DFT results

(110)-oriented germanium with hydrogen surface termination outside the reaction site, band of the rock of SiH3 bonded to Ge (2 modes per cell) at the reacting site before the step SiH3* → SiH* + H2(g) (at two bonded surface atoms (Ge-SiH3 and Ge-H)), slab model with a cell area of 1.4 nm² by r2SCAN+rVV10 (remark: not checked against measurements; this method's intensities are noisy on Si and Ge, and weak ones by twofold or more) -> IR intensity per cell with the field normal to the surface 1.9 km/mol
otherwise H-terminated Si(001)-2×1, band of the rock of GeH3 bonded to Si (mixed with the motion of the slab's own bonds; 4 modes per cell) at the reacting site after the step Ge2H6(g) → GeH3* + GeH3* (at the two atoms of one dimer (bare Si and bare Si)), slab model with a cell area of 2.4 nm² by DFT-PBEsol (remark: not checked against measurements; the product may have lower forms) -> IR intensity per cell with the field normal to the surface 0.6 km/mol
hydroxylated (-111)-oriented monoclinic HfO₂ surface with 2.3 × 10¹⁴ terminal and 2.3 × 10¹⁴ bridging OH per cm², band of the bend of OH bonded to two Hf (the lower in wavenumber of 2 such; 2 modes per cell) at the reacting site before the step O-H* + Hf(OMe)4 → O-Hf(OMe)3* + MeOH, slab model with a cell area of 1.3 nm² by r2SCAN+rVV10 (remark: not checked against measurements) -> IR intensity per cell with the field normal to the surface 58 km/mol
hydroxylated α-Al₂O₃(0001) slab bearing 15.3 bridging OH per square nanometer of surface, band of the symmetric Si-C stretch of CH3 bonded to Si (mixed with the skeletal bend at Al bonded to six O; one mode per cell) at the reacting site after the step O-H* + SiMe3Cl → O-SiMe3* + HCl, slab model with a cell area of 1.4 nm² by rev-vdW-DF2 (remark: not checked against measurements; the product may have lower forms; less sure, as it couples to atoms that were held) -> IR intensity per cell with the field normal to the surface 39 km/mol
adsorbate-free Ru(0001), band of the symmetric Ru-C stretch of CH3 bonded to three Ru (mixed with the skeletal bend at Ru bonded to C and 9 Ru; one mode per cell) at the reacting site before the step Me* + H* → CH4 (earlier: CH4 dissociates at a bond to H), slab model with a cell area of 1.0 nm² by rev-vdW-DF2 (remark: not checked against measurements) -> IR intensity per cell with the field normal to the surface 0.2 km/mol
OH-terminated α-cristobalite SiO₂(101) with 4.9 single Si-OH groups per nm², band of the twist of SiH2 bonded to two O (one mode per cell) at the reacting site after the step O-SiH2I* + H2O → O-SiH2(OH)* + HI (earlier: SiH2I2 binds at O-H and loses I as HI), slab model with a cell area of 1.6 nm² by DFT-PBEsol (remark: not checked against measurements; the product may have lower forms; rough, from few k-points) -> infrared band strength per cell, summed over the two in-plane axes 22 km/mol
β-Si₃N₄(0001) functionalized with NH₂ at 6.0/nm² and NH at 6.0/nm², band of the rock of CH3 bonded to N (mixed with the antisymmetric N-C stretch of CH3 bonded to N; the 2nd highest in wavenumber of 4 such; 3 modes per cell) at the reacting site after the step N-H* + HfCp(NMe2)3 → N-Hf(C5H5)(NMe2)2* + HNMe2, slab model with a cell area of 1.5 nm² by DFT-PBEsol (remark: not checked against measurements; the product may have lower forms) -> IR intensity per cell with the field normal to the surface 2.6 km/mol
hydroxylated MgO(111), with 13.1 bridging OH per nm², band of the O-H stretch of OH bonded to three Mg (6 modes per cell) at the reacting site before the step O-H* + MoO2Cl2 → O-MoO2Cl* + HCl, slab model with a cell area of 0.9 nm² by r2SCAN+rVV10 (remark: not checked against measurements) -> IR intensity per cell with the field normal to the surface 14 km/mol
4H-SiC(0001) surface with each topmost Si atom terminated by one OH group, band of the Si-O stretch of OH bonded to Si (mixed with the motion of the slab's own bonds; 2 modes per cell) at the reacting site before the step O-H* + SiMe3(NMe2) → O-SiMe3* + HNMe2, slab model with a cell area of 1.0 nm² by r2SCAN+rVV10 (remark: not checked against measurements; an idealized termination) -> IR intensity per cell with the field normal to the surface 71 km/mol
clean AlN(10-10), band of the bend of NH bonded to Al and N (one mode per cell) at the reacting site after the step N2H4(g) → N2H3* + H* (at two bonded surface atoms (bare Al and bare N)), slab model with a cell area of 1.2 nm² by rev-vdW-DF2 (remark: not checked against measurements; the product may have lower forms) -> IR intensity per cell with the field normal to the surface 1.7 km/mol
hydroxylated monoclinic ZrO2(-111), with 4.5 bridging OH per nm², band of the skeletal bend at Zr bonded to Cl and six O (mixed with the Hf-O stretch of O bonded to Hf and two Zr; bend of OH bonded to Hf and Zr; one mode per cell) at the reacting site after the step O-H* + HfCl4 → O-HfCl3* + HCl, 1.3 nm² cell by rev-vdW-DF2 (remark: not checked against measurements; the product may have lower forms) -> IR intensity per cell with the field normal to the surface 100 km/mol
clean Si0.75Ge0.25(001)-2×1, band of the Si-Si stretch of SiH2 bonded to two Si (mixed with the motion of the slab's own bonds; Si-Si stretch of SiH2 bonded to Si; one mode per cell) at the reacting site after the step Si2H6(g) → Si2H5* + H* (at the two atoms of one dimer (bare Si and bare Si)), 2.4 nm² cell by rev-vdW-DF2 (remark: not checked against measurements; the product may have lower forms) -> IR intensity per cell with the field normal to the surface 0.1 km/mol
GaN(0001) slab with its topmost Ga atoms present as 75% Ga–NH₂ and 25% Ga–NH₃, band of the rock of NH2 bonded to Ga (mixed with the rock of NH3 bonded to Ga; wag of NH2 bonded to Ga; the highest in wavenumber of 3 such; one mode per cell), slab model with a cell area of 1.0 nm² by DFT-PBEsol (remark: not checked against measurements; the slab has an unscreened polarization field; rough, from few k-points) -> infrared band strength per cell, summed over the two in-plane axes 0.2 km/mol
clean AlAs(110), band of the rock of CH3 bonded to C (the highest in wavenumber of 3 such; one mode per cell) at the reacting site after the step AsH2C(CH3)3(g) → AsHC(CH3)3* + H* (at two bonded surface atoms (bare Al and bare As)), slab model with a cell area of 1.4 nm² by rev-vdW-DF2 (remark: not checked against measurements; the product may have lower forms) -> IR intensity per cell with the field normal to the surface 15 km/mol
adsorbate-free Mo(110), band of the in-plane vibration of H bonded to three Mo (mixed with the up-and-down vibration of H bonded to three Mo; 2 modes per cell) at the reacting site after the step NH3 → NH2* + H* (NH3 dissociates at a bond to H), slab model with a cell area of 1.1 nm² by rev-vdW-DF2 (remark: not checked against measurements; the product may have lower forms) -> IR intensity per cell with the field normal to the surface 0.2 km/mol